Within PBEsol, AuLa2 (No. 225) is found to have a ΔHf of -0.34 eV per atom.
Within vdW-DF3-opt1, C2Hf3S2Zr (No. 156) (remark: doubtful: it includes the strain energy of another functional's geometry) is found to have a ΔHf of -1.53 eV per atom.
Cu3Ge2Ir4 (No. 164) was studied in MS-PBEl, where its ΔHf equals -0.05 eV per atom.
Within PET-MAD-S 1.6 (machine-learned potential), AsBa4Cu2P (No. 10) is found to have a ΔHf of -0.63 eV per atom.
MgPd6Ta (No. 123) was studied in HSE06, where its ΔHf equals -0.70 eV per atom.
Within optB86b-vdW, I6PdRa (No. 166) is found to have a ΔHf of -1.10 eV per atom.
As2BaCuMg (No. 119) was studied in r2SCAN+SOC, where its ΔHf equals -0.82 eV per atom.
Ti4NiPd (P4/mmm) was studied in mBEEF, where its ΔHf equals -0.42 eV per atom.
In2Ga2P3As (P3m1) was studied in r²SCAN, where its ΔHf equals -0.40 eV per atom.
Ca2O5Zn3 (No. 160) was studied in HSE06, where its ΔHf equals -1.95 eV per atom.
Within HSE06, B7N3P2Sb2 (No. 160) is found to have a ΔHf of 0.31 eV per atom.
Within rVV10, Cd2HgSSeTe (No. 5) (remark: doubtful: it includes the strain energy of another functional's geometry) is found to have a ΔHf of -0.38 eV per atom.